| Formula | Space group | System | Theory | Remark | Result |
|---|---|---|---|---|---|
| Mg₄CuGa | I422 | (110) plane strained biaxially by +1.6% | vdW-DF-cx | doubtful | strain energy Es 3.016 meV per atom |
| BaCaMn₈As₄ | P2/m | - | r²SCAN+rVV10 | doubtful: the cells may be in different spin or electronic states, so their differences needn't come from the stated change | net spin moment 2.36 Bohr magnetons per atom |
| YSeF | C2/m | - | r²SCAN+D3(BJ) | - | hole conductivity effective mass (directional harmonic mean) 0.836 mₑ; polycrystalline shear modulus in the Voigt-Reuss-Hill approximation 23.22 GPa; modulus of elasticity (Hill average) 62.56 GPa; VRH Poisson's ratio 0.347 |
| NbMo₂CrN₂ | P4mm | (001) plane strained biaxially by +3% | PBEsol | - | a 3.124 Å; lattice constant c 7.424 Å; ρ 8.359 g/cc; average nearest-neighbour interatomic distance 2.047 Å; shortest N–X distance (X in the first shell) 1.972 Å; largest N–ligand distance in the first coordination shell 2.218 Å |
| ZrCuAl | Imma | on the lattice of TiCuAl | PBEsol | - | DOS within ~0.2 eV of EF 1.008 states/eV per atom; spin polarization ratio near the Fermi energy -0.55 %; largest local spin magnetic moment μ_spin 0.178 Bohr magnetons |
| Be₂Ge | Fm3̄m | - | MACE-MPA-0 (machine-learned potential) | - | E_f 0.25 eV/atom |
| CuAlF₄ | P4̄3m | under 4 GPa | WC | - | computed minimum direct energy gap 0.710 eV |
| WInO₄ | P3̄m1 | (101̄0) plane strained biaxially by -1% | PET-OMat-S (machine-learned potential) | - | mean atomic volume 19.1 A^3/atom |
| C₆H₁₂N₂PdS₄ | P1̄ | (100) plane strained biaxially by -2% | PBEsol+DMFT | - | largest long-lived d-shell local moment in the paramagnetic state 0.000 Bohr magnetons; max. d-shell μ_inst 0.800 Bohr magnetons |
| Ni₄Cu₅Al₃ | P3m1 | - | MACE-MPA-0 (machine-learned potential) | - | E_f -0.28 eV/atom |
| Mg2NiAl | P63/mmc | +1.5% uniaxial strain along [1-100], other dimensions held | AM05 | - | computed energy gap 0.00 eV |
| K₂LiAg₃V₂O₈ | P4̄ | (001) plane strained biaxially by +1% | r²SCAN | - | a 5.698 Å; lattice constant c 7.211 Å; ρ 4.529 g/cc; average nearest-neighbour interatomic distance 1.991 Å; shortest Ag–X distance (X in the first shell) 2.268 Å; largest Ag–ligand distance in the first coordination shell 2.345 Å |